Within rev-vdW-DF2, lone silver atom on a free-standing one-layer 1H-TaS2 membrane with one missing S atom in the top face (adatom binding site reached from the lower side) is found to have an atoms-in-molecules (AIM) charge on Ag of 0.46 e, a Hirshfeld magnetic moment of Ag of 0.00 μB, a net magnetic moment (spin) of 0 μB, a minimum Ag–S distance of 2.54 angstrom and a minimum Ag–Ta distance of 2.98 angstrom.

An interstitial gold atom (Au(i)) in monoclinic hafnium oxide (P21/c) (global-minimum configuration found for each charge state) was studied in DFT-r2SCAN (remark: not checked against measurements), where its P_min (q = +1, EF at VBM), lowest principal value of the elastic dipole tensor Pij (P > 0 for expansion) equals 10.9 eV, its intermediate principal double-force moment of the defect (elastic dipole, positive = expansive), charge +1, Fermi level at the top of the valence band equals 14.2 eV and its maximum principal elastic dipole, charge +1, EF − E_VBM = 0 (positive for expansion) equals 22.8 eV.

dissociative electron capture by gaseous YH2(OH) to give YH(OH) + H⁻ was studied in CCSD(T)//ωB97X-D3(BJ) (remark: not checked against measurements), where its minimum energy thermochemically required for the reaction at 0 K equals 2.31 eV.

The reaction HfI4 → HfI4* (between the inhibitors) at a full inhibitor layer of 3-hexyne (bound by hexyne → C6H9* + ½ H2; 3.2 per nm²), less one molecule per cell, on Ru(0001) (clean surface) (cell footprint 1.57 nm², gas pressure set to 10 Pa) was studied in transition-state theory on optB88-vdW//r²SCAN+rVV10 (remark: not checked against measurements; from a constrained structure, not a true saddle; the inhibitors move aside, over an unknown barrier; the top may be a constrained point on the way into the layer; with estimated vibrations), where its Arrhenius activation energy of the reaction from the adsorbed state at 250 °C equals 0.51 eV, its log10 of the first-order rate constant for reaction of the adsorbed species, in s⁻¹, at 250 °C equals 8.5, its log10(k_rev/s⁻¹) at 250 °C equals -9.9 and its log10 of the probability of reaction per gas-surface collision at 250 °C equals -4.0.